With DFT-r2SCAN, we obtain for the (0001) facet of AuMo2N3 in P-6m2, hexagonal a surface energy γ of 1.8 J/m^2.
Calculations on SnGe2Si in R3m, rhombohedral with DFT-r2SCAN yield a cell volume per atom of 25 A^3/atom.
With DFT-r2SCAN, we obtain for K2Nb5O8 in P4mm, tetragonal a ρ of 5.41 g/cm³, a decomposition energy ΔE_d (compound minus competing phases) of 65 meV/atom, an E_coh per atom of 6.16 eV per atom and a D(E_F) of 0.21 per eV per atom.
With RPBE, we obtain for the (210) facet of LaNiIn in Pnma, orthorhombic (remark: on (210), next to La and Ni) an activation barrier E_a for dissociating gaseous N2 on the surface, calculated with the RPBE functional of 0.88 eV, a RPBE energy barrier for N2 dissociation from the molecularly adsorbed state of 1.23 eV and a transition-state energy E_TS for dissociative adsorption of N2 with the RPBE functional of 0.88 eV.
With DFT-r2SCAN, we obtain for Ir3Si in I4/mcm a bulk modulus B of 321 GPa.
With DFT-r2SCAN, we obtain for CeTi4C2O4 in P2/m, monoclinic a heat of formation of -2.4 eV per atom.
Calculations on RbGaPo2 in C2/c with DFT-HSE06 yield a computed band-gap energy of 1.8 eV.
Calculations on PtSeO3 in C2/m, monoclinic with r2SCAN+rVV10 yield a cell volume per atom of 14 A^3/atom.
Calculations on Rb4PbO4 in P-1, triclinic with DFT-r2SCAN yield a cell volume per atom of 23 A^3/atom.
With DFT-r2SCAN, we obtain for CoNi3P8 in R-3, rhombohedral a computed band-gap energy of 0.0 eV.
Calculations on the (100) facet of BeAl2O4 in Pnma, orthorhombic with r2SCAN+U yield a surface energy γ of 2.2 J/m^2.
Measurements on VS (phase not stated) find a density of 4.89 g/cm³ (specific gravity). Calculations on VS in Imm2, orthorhombic with DFT-r2SCAN yield a ρ of 3.95 g/cm³ and an E_coh per atom of 4.76 eV per atom.